DFT results

At the HSE06+D3 level, C7H7IN2S (space group P-1) (at 2 GPa) shows a lattice constant a of 5.073 Å, a lattice constant b of 8.416 Å, a lattice constant c of 9.564 Å, a density of 2.307 g/cm³, a mean distance to the nearest neighbour of 1.199 Å and a mean distance from the I site to its first shell of neighbours of 2.074 Å.
According to r2SCAN, 51R-SiC has an electron effective mass of 0.47 m_e. As measured, SiC (alpha, wurtzite, P63mc) has an electron mass of 0.6 m_e (300 K).
At the r²SCAN+D3(BJ) level, triclinic C₇H₆N₄O (space group P1̄, No. 2) shows a volume of 10.2 Å³/atom.
According to MACE-MPA-0 (machine-learned potential), hexagonal VCo₃ intermetallic (space group P6₃/mmc, No. 194) ((101̄0) plane strained biaxially by -3%, remaining dimensions unchanged) has an energy relative to the unstrained cell of 36.33 meV/atom and a mean in-plane stress, positive in tension of -19.53 GPa.